Simulation summary

transition-state theory on r²SCAN+rVV10 (no better than guessing on published processes) run on bare Ru(0001) versus amorphous SiO2 with 4.1 OH per nm², initial uptake of (ethylcyclopentadienyl)(pyrrolyl)ruthenium after the inhibitor bis(dimethylamino)dimethylsilane (100 Pa; a layer with a one-molecule gap in each cell wherever it stays), precursor at 10 Pa (remark: this method missed its lab check on sticking probabilities; first steps on ideal surfaces, not a film's selectivity; one patch of a glass that a learned potential made; the slab has a lower form; this approach missed its lab check on selectivity; uptake on Ru(0001) is rough; uptake on SiO2 is rough) finished: log10 uptake rate on Ru(0001) minus log10 uptake rate on SiO2 at 150 °C = 14.2, log10 uptake rate on Ru(0001) minus log10 uptake rate on SiO2 at 350 °C = 6.4